Calculated properties

- RP-type layered perovskite Sr4Ti3O10, (001) film at +1% biaxial strain, space group Fmm2: PBEsol (remark: not checked against measurements; its symmetry isn't settled; a negative frequency is imaginary) frequency of the lowest optical mode at Γ in the 34-atom cell without LO-TO splitting -20 cm^-1, highest optic-mode wavenumber at the Brillouin-zone centre (cell of 34 atoms, LO–TO splitting omitted) 808 cm^-1
- alpha-Si3N4, substitutional Rh on the Si site, at the 6c position, 4 × N at ⟨d⟩ = 1.74 Å, Δμ = 0 for every species exchanged, relative to its elemental phase: r2SCAN with HSE06 band edges (remark: not checked against measurements) defect formation energy with E_F halfway between the VBM and CBM 6.71 eV, ground-state defect charge for E_F − E_V = E_g/2 -1 e
- added ruthenium atom in amorphous SiO2 with OH/Si = 1/6, q = 0, mean over supercells: PBEsol on r2SCAN geometries (remark: not checked against measurements; the glass is a bond-switching model; a lower path may be missing) migration barrier over 10 Å from the lowest-energy site 2.04 eV
- α-cristobalite SiO2(101) with 4.9 single silanols per nm², C atom (in C8H20MoN3; bonded to N and 3 C; one of 2 alike) of the adsorbed product of the step O-Mo(NtBu)2(NMe2)* + NH3 → O-Mo(NtBu)2(NH2)* + HNMe2 (earlier: Mo(NtBu)2(NMe2)2 binds at O-H and loses NMe2 as HNMe2), coverage 0.61 per nm²: r2SCAN on r2SCAN+rVV10 geometries (remark: the product may have lower forms) Bader effective charge of carbon in the ground state 0.45 e, Q_Bader of C (final state, incl. core-hole charge) -0.67 e, adsorbate Bader electron gain in the core-hole state (overstates charge transfer) 0.12, difference between the highest and lowest initial-state C 1s shifts of like atoms 0.19 eV
- substrate-free Hf0.5Zr0.5O2 film 6 cation layers thick, cut parallel to the (001) plane of the tetragonal P42/nmc crystal, layered order with alternate Hf and Zr planes, 3.6 × 3.6 × 5.2 Å reference cell for indices, 2×1 in-plane repeat, no surface passivation: HSE06 on r2SCAN+rVV10 geometries (remark: not checked against measurements; it may have no barrier to the lower form; only metastable) surface energy (mean of both faces) 1.30 J m-2, E_rel (reference: bulk monoclinic P21/c) 470.5 meV per cation, magnitude of the vacuum-level step across the film 0.00 eV
- non-crystalline Ta2O5 with 4.7 surface OH groups per square nanometer, reaction Hf(NEtMe)4 → Hf(NEtMe)3* + NEtMe* (Hf(NEtMe)4 = tetrakis(ethylmethylamido)hafnium), surface cell area 1.27 nm²: rev-vdW-DF2//r2SCAN+rVV10 (remark: not checked against measurements; one patch of a glass that a learned potential made; other bonds change too; the slab has a lower form) reaction energy from the separated reactants to the adsorbed products, with the surface annealed -1.58 eV
- OH⁻ + PO(OH) fragmentation channel in DEA to gaseous PO(OH)2: r2SCAN-D4//ωB97X-D3(BJ) (remark: not checked against measurements) thermodynamic threshold (T = 0 K) 0.98 eV
- amorphous mixed oxide of indium, gallium and zinc in the atomic proportions 3:1:1, In atom (with a share of the trapped electrons; neighbours O at 2.19, 2.19, 2.20 and 2.37 Å; nearest metal In at 2.85 Å; 2.05 Å from the defect) at an O vacancy (charge 0; the missing O was bonded to 4 In; nearest metals In at 1.9 Å, In at 2.0 Å, In at 2.6 Å, In at 2.6 Å and In at 3.6 Å): LAK ΔSCF on r2SCAN geometries (remark: not checked against measurements; a learned potential made the glass) ΔBE(In 3d) relative to the In mean in the defect-free film -0.08 eV